Computed values

When F12Hg4Rb3 [Im-3] is calculated with DFT-r2SCAN, the cell volume per atom is 18.8 Å^3/atom.

When Br8CsNpRb2 [P2/m] is calculated with r2SCAN+rVV10, the nearest-neighbour Np–Br distance is 2.75 Å, the Br–Br nearest-neighbor distance is 2.99 Å, the nearest-neighbour Rb–Br distance is 3.28 Å and the nearest-neighbour Cs–Br distance is 3.75 Å.

When N2SrTi [P4/nmm] is calculated with DFT-r2SCAN, the heat of formation is -1.61 eV per atom.

We ran r2SCAN+rVV10 on Pa2RaS6 [P-31m] and found that its Vzz at the Ra nucleus is 3.03 ×10²¹ V/m², its ηQ(Ra) is 0.00, its Vzz at the Pa nucleus is 1.14 ×10²¹ V/m², its ηQ(Pa) is 0.00, its Vzz at the S nucleus is 1.10 ×10²¹ V/m² and its ηQ(S) is 0.21.

We ran DFT-r2SCAN on B1 thorium(IV) carbide and found that its L* value is 70, its a* (CIELAB colour) is 0.00, its CIELAB yellow-blue coordinate b* is 14 and its chroma (C*ab) is 14.

We ran DFT-r2SCAN on ordered LaNiGe0.5Si0.5 [P4mm] and found that its unscreened Drude plasma energy is 3.00 eV, its lowest bare plasma energy over all polarisations is 2.57 eV, its energy of the lowest-lying plasmon is 14.19 eV, its αs (opaque sample) is 50 %, its luminous transmittance T_lum for a 10 nm thin film is 30 % and its spectral width of the indefinite-permittivity range is 0.00 eV.

We ran DFT-r2SCAN on Ni2PtRu [P4/mmm] and found that its density of states at the Fermi energy including spin-orbit interaction is 0.77 per eV per atom and its cohesive energy including spin-orbit coupling is 5.07 eV per atom.

When AlLi3S6Y2 [C2/m] is calculated with DFT-r2SCAN, the n(Y 4d) per atom summed over filled states is 1.8, the n(Al 3p) per atom summed over filled states is 1.6, the n(S 3p) per atom summed over filled states is 4.9 and the S 3p-band center vs. VBM (occupied states) is -1.78 eV.

We ran r2SCAN+U on Ba3CaFe2O9 [P63/mmc] and found that its bulk modulus is 111 GPa.

When Se4SnY6 [Cmcm] is calculated with r2SCAN+rVV10, the mean atoms-in-molecules (AIM) basin volume for Y is 18.4 Å3, the mean atoms-in-molecules (AIM) basin volume for Sn is 44.5 Å3 and the mean atoms-in-molecules (AIM) basin volume for Se is 31.2 Å3.

We ran DFT-r2SCAN on CaO5Te2 [P21/c] and found that its elastic modulus c44 is 19.4 GPa, its elastic modulus c55 is 27.1 GPa, its elastic modulus c66 is 7.9 GPa, its elastic modulus c15 is -19.5 GPa, its elastic modulus c25 is -2.1 GPa and its elastic modulus c35 is -3.8 GPa.

When Rh4SnTiZn2 [P4/mmm] is calculated with DFT-r2SCAN, the PDOS(EF) of titanium 3d orbitals per eV per atom of Ti is 0.45, the PDOS(EF) of rhodium 4d orbitals per eV per atom of Rh is 0.32, the PDOS(EF) of zinc 3d orbitals per eV per atom of Zn is 0.005, the PDOS(EF) of tin 5s orbitals per eV per atom of Sn is 0.017 and the PDOS(EF) of tin 5p orbitals per eV per atom of Sn is 0.23.